Al3Cu2 (P-3m1, trigonal), suspended (11-20)-oriented film, 1.43 nm in thickness,, 7-atomic-layer-thick film by r2SCAN -> relaxed interlayer spacing d_1,2 (layers numbered from the top) 2.076 Å, relaxed interlayer spacing d_2,3 (layers numbered from the top) 2.079 Å, relaxed interlayer spacing d_3,4 (layers numbered from the top) 2.070 Å
iridium (Fm-3m, cubic), suspended (111)-oriented film, 3.11 nm in thickness,, thickness: 14 atomic layers, adsorbate: F (ordered, top side only), coverage: 7.8 atoms/nm² by r2SCAN -> relaxed interlayer spacing d_1,2 (layers numbered from the top) 2.162 Å, relaxed interlayer spacing d_2,3 (layers numbered from the top) 2.225 Å, relaxed interlayer spacing d_3,4 (layers numbered from the top) 2.231 Å
rhodium (Fm-3m, cubic), suspended (111)-oriented film, 3.08 nm in thickness,, thickness: 14 atomic layers, adsorbate: O (ordered, top side only), coverage: 8 atoms/nm² by r2SCAN -> relaxed interlayer spacing d_1,2 (layers numbered from the top) 2.252 Å, relaxed interlayer spacing d_2,3 (layers numbered from the top) 2.184 Å, relaxed interlayer spacing d_3,4 (layers numbered from the top) 2.200 Å
niobium arsenide (I4_1md, tetragonal), suspended (100)-oriented film, 0.69 nm in thickness,, thickness: 4 atomic layers, adsorbate: F (ordered, top side only), coverage: 2.4 atoms/nm² by r2SCAN -> relaxed interlayer spacing d_1,2 (layers numbered from the top) 1.623 Å, relaxed interlayer spacing d_2,3 (layers numbered from the top) 1.822 Å, relaxed interlayer spacing d_3,4 (layers numbered from the top) 1.629 Å
Ni2Al3 (P-3m1), free-standing 1.2 nm thick (11-20) film, 6 atomic layers by r2SCAN -> relaxed interlayer spacing d_1,2 (layers numbered from the top) 1.974 Å, relaxed interlayer spacing d_2,3 (layers numbered from the top) 2.004 Å, relaxed interlayer spacing d_3,4 (layers numbered from the top) 2.004 Å